Task: estimate the DFT (PBEsol) result for the (110) surface of CrRu5Si4 in P4/mmm, tetragonal (thickness t = 8.2 Å) (remark: not the ground state).
Answer: magnetic moment per atom 0.16 μ_B/atom

Task: estimate the AM05 result for a film with its surfaces parallel to the (0001) planes of Mn2Bi3 (~9 Å thick, outermost Mn replaced by Re) (remark: doubtful: the result may owe much to the strain of another method's geometry).
Answer: magnetic moment per atom 0.53 μ_B/atom

Task: estimate the HISS result for the (110) surface of Sc4TiIn5 in P4/mmm, tetragonal (thickness t = 4.4 Å).
Answer: magnetic moment per atom 0.13 μ_B/atom

Q: What does DFT (PBEsol) give for the (010) surface of La2CoPtO6 in P21/c (8.7 Å film)?
A: The magnetic moment per atom is 0.37 μ_B/atom.

Q: What does DFT (PBEsol) give for the (10-10) surface of Zr2Co3Al in P6_3/mmc, hexagonal (thickness t = 4.4 Å)?
A: The magnetic moment per atom is 0.20 μ_B/atom.

Q: What does HISS give for FeRhCoGa in F-43m?
A: The magnetic moment per atom is 1.25 μ_B/atom.

Q: What does DFT-LDA give for the (100) surface of TaFeSi in Pnma, orthorhombic (thickness t = 6.1 Å) (remark: doubtful: the result may owe much to the strain of another method's geometry)?
A: The magnetic moment per atom is 0.27 μ_B/atom.

Q: What does r2SCAN meta-GGA give for the (100) surface of CrB-type MnB (thickness t = 5.8 Å)?
A: The magnetic moment per atom is 1.37 μ_B/atom.